First-principles data

1. I4₁/amd Mg₂NF(101)/I-42d MgGeAs₂(110) junction, lattice match 2: r2SCAN+rVV10 with HSE06 band edges band offset VBM(Mg₂NF) − VBM(MgGeAs₂) -1.81 eV, band offset CBM(Mg₂NF) − CBM(MgGeAs₂) 0.353 eV
2. R32 Ga₇Te₁₀(01-12)/F-43m CdS(110) junction: r2SCAN+rVV10 with HSE06 band edges band offset VBM(Ga₇Te₁₀) − VBM(CdS) 1.39 eV, band offset CBM(Ga₇Te₁₀) − CBM(CdS) 0.765 eV
3. Pbam Pb₃O₄(100)/Fm-3m CaF₂(111) junction: r2SCAN+rVV10 with HSE06 band edges band offset VBM(Pb₃O₄) − VBM(CaF₂) 3.42 eV, band offset CBM(Pb₃O₄) − CBM(CaF₂) -4.33 eV
4. I-42m Cu₂CdSnTe₄(101)/P2₁/m HfSe₃(101) junction: r2SCAN+rVV10 with HSE06 band edges band offset VBM(Cu₂CdSnTe₄) − VBM(HfSe₃) -0.0664 eV, band offset CBM(Cu₂CdSnTe₄) − CBM(HfSe₃) -0.381 eV
5. P6₃/mmc MoSe₂(0001)/P-3m1 CaMg₂Sb₂(10-11) junction: r2SCAN+rVV10 with HSE06 band edges band offset VBM(MoSe₂) − VBM(CaMg₂Sb₂) -1.17 eV, band offset CBM(MoSe₂) − CBM(CaMg₂Sb₂) -0.947 eV
6. R-3m BaTiF6(01-12) on Cmcm Al2TiO5(010): r2SCAN+rVV10 with HSE06 band edges band offset VBM(BaTiF₆) − VBM(Al₂TiO₅) -2.73 eV, band offset CBM(BaTiF₆) − CBM(Al₂TiO₅) -0.812 eV
7. P3121 GeO2(10-10) on P63mc AlN(11-20): r2SCAN+rVV10 with HSE06 band edges band offset VBM(GeO₂) − VBM(AlN) -0.973 eV, band offset CBM(GeO₂) − CBM(AlN) -1.19 eV
8. R-3 TiNb₃O₆(10-11)/Fm-3m AgCl(110) junction: r2SCAN+rVV10 with HSE06 band edges band offset VBM(TiNb₃O₆) − VBM(AgCl) 0.982 eV, band offset CBM(TiNb₃O₆) − CBM(AgCl) -0.0289 eV